Computed values

intermetallic Mg2RuGa (P6_3/mmc, No. 194) was studied in TM, where its formation energy equals -0.14 eV per atom.
Within r2SCAN, VMo5Si2 (P-4m2) is found to have a formation energy of -0.39 eV per atom.
the sodium terbium oxide NaTbO2 (R-3m, No. 166) was studied in r2SCAN, where its formation energy equals -3.09 eV per atom.
the rubidium potassium mercury antimonide Rb2KHg3Sb2 (R-3m, No. 166) was studied in r2SCAN, where its formation energy equals -0.20 eV per atom.
In3AlNSb3 (P3m1) was studied in r2SCAN, where its formation energy equals 0.06 eV per atom.
Rb2KRuF6 (Fm-3m) was studied in r2SCAN, where its formation energy equals -2.61 eV per atom.
intermetallic Nb3V3Fe2 (Fmmm, No. 69) (Fmmm chemical order, 75% hetero-pairs) was studied in PBEsol, where its formation energy equals 0.00 eV per atom.
In3GaP3Sb (Amm2) was studied in HSE06, where its formation energy equals -0.31 eV per atom.
Within LDA, BiSbSe2Te (R-3m, No. 166) (remark: doubtful: it includes the strain energy of another functional's geometry) is found to have a formation energy of -0.23 eV per atom.
Cs3PoF (Pm-3m, No. 221) was studied in r2SCAN, where its formation energy equals -1.87 eV per atom.
Within revTPSS, the tantalum niobium vanadium carbide TaNb4VC3 (Cm, No. 8) (remark: doubtful: it includes the strain energy of another functional's geometry) is found to have a formation energy of -0.58 eV per atom.
intermetallic TaPt8 (I4/mmm, No. 139) was studied in BEEF-vdW, where its formation energy equals -0.40 eV per atom.
ordered Al0.5Ga1.5Se2Te (Cm, No. 8) was studied in r2SCAN, where its formation energy equals -0.64 eV per atom.
the magnesium mercury selenide Mg3Hg4Se7 (R3m, No. 160) (R3m chemical order, 29% hetero-pairs) was studied in r²SCAN+D3(BJ), where its formation energy equals -0.75 eV per atom.
Within r2SCAN, ZnIn5 (Cmmm) is found to have a formation energy of 0.07 eV per atom.
Within HSE06, the rubidium potassium gold arsenide RbKAuAs (P2_1/m, No. 11) is found to have a formation energy of -0.55 eV per atom.
Within SevenNet-l3i5 (machine-learned potential), ZrRhGa (P-62m) is found to have a formation energy of -0.83 eV per atom.
Within PET-OMat-S (machine-learned potential), Cs2SrClI3 (Immm, No. 71) is found to have a formation energy of -1.92 eV per atom.
intermetallic Ru2CoPt4Al (P4/mmm, No. 123) was studied in r2SCAN (remark: not the ground state), where its formation energy equals -0.24 eV per atom.
Mg2Hg3Zn2Te7 (R3m) was studied in PBEsol, where its formation energy equals -0.39 eV per atom.
Within MACE-MPA-0 (machine-learned potential), delafossite copper indium oxide (R-3m, No. 166) is found to have a formation energy of -1.28 eV per atom.
Mg4ZrScFe2Rh8 (I4/mmm, No. 139) was studied in PET-OMat-S (machine-learned potential), where its formation energy equals -0.52 eV per atom.
the manganese iron silicide MnFeSi (Cm, No. 8) was studied in r2SCAN, where its formation energy equals -0.22 eV per atom.
the zinc titanium hydride ZnTiH6 (R-3m, No. 166) was studied in PET-MAD-S 1.6 (machine-learned potential), where its formation energy equals 0.32 eV per atom.